DFT results

crystal & symmetry & system & theory & result \\
\hline
trigonal CaScAg2Ge2 & No. 164 & - & MACE-MPA-0 (machine-learned potential) & lowest optical phonon at the zone centre (negative if imaginary) 27.10 cm⁻¹ \\
orthorhombic ordered K0.5Na0.5TaO3 & No. 38 & +3% biaxial strain in the (100) plane, other dimensions held & PBEsol & lowest optical phonon at the zone centre (negative if imaginary) 62.60 cm⁻¹; mean electronic relative permittivity 4.903; long-wavelength refractive index (mean over directions) 2.214 \\